{"formula": "CaNd₂Os₃Si₉", "sg": "Fmm2, No. 42", "case": "(301) surface plane", "xc": "DFT (r2SCAN)", "surface energy [J/m2]": 1.5}
{"formula": "MgSnF₆ (magnesium hexafluorostannate)", "sg": "R3̄, No. 148", "xc": "r2SCAN+rVV10", "net moment [μB/atom]": 0.0}
{"formula": "Ca₂Cu₂Zn", "sg": "Immm, No. 71", "xc": "DFT (PBEsol)", "energy of formation [eV/atom]": -0.2}
{"formula": "HgNb₂S₄", "sg": "R3̄m, No. 166", "xc": "r2SCAN+rVV10", "remark": "the magnetic order is undecided", "net moment [μB/atom]": 0.2}
{"formula": "GeAs₂Te₄", "sg": "P6₃mc, No. 186", "xc": "hybrid DFT (HSE06)", "calculated least direct gap [eV]": 0.58}
{"formula": "Ta₂WCo₂Au₂", "sg": "I4/mmm, No. 139", "case": "(001) surface plane", "xc": "DFT (r2SCAN)", "work function [eV]": 4.1}
{"formula": "RhPdZnIn", "sg": "F-43m", "case": "(110) surface", "xc": "RPBE", "adsorption energy of H by RPBE [eV]": -0.26}
{"formula": "Cd₄Te₃S", "sg": "R3m, No. 160", "xc": "r2SCAN+rVV10", "volume [Å³/atom]": 32}
{"formula": "MnPtSi", "sg": "Pnma, No. 62", "xc": "DFT (r2SCAN)", "volume [Å³/atom]": 14}
{"formula": "WMo₃C₂", "sg": "Pc, No. 7", "xc": "DFT (r2SCAN)", "bulk modulus [GPa]": 319}
{"formula": "Ba₃PO₂N₂H", "sg": "C2/c, No. 15", "xc": "DFT (r2SCAN)", "density [g/cm³]": 5.46, "energy above competing phases [meV/atom]": -7, "cohesive energy [eV/atom]": 4.81}
{"formula": "Ti₂MoTe₂S₄", "sg": "R3̄m, No. 166", "xc": "r2SCAN+rVV10", "shear modulus [GPa]": 28, "Young's modulus [GPa]": 69}
{"formula": "Ga3Al4SbAs6", "sg": "C2", "xc": "hybrid DFT (HSE06)", "calculated least direct gap [eV]": 1.71, "calculated band gap with spin-orbit coupling [eV]": 1.60, "density [g/cm³]": 4.44, "energy above competing phases [meV/atom]": 14}
{"formula": "Ti₃W₂O₁₀", "sg": "P2₁/c, No. 14", "xc": "r2SCAN+U", "net moment [μB/atom]": 0.0}
{"formula": "Co₄GeB", "sg": "Pnma, No. 62", "case": "nonmagnetic calculation", "xc": "DFT (r2SCAN)", "volume [Å³/atom]": 10}
{"formula": "CaO (calcium oxide)", "sg": "P6₃/mmc, No. 194", "xc": "r2SCAN, averaged at 300 K, over all directions", "mean hole mass [mₑ]": 1.54}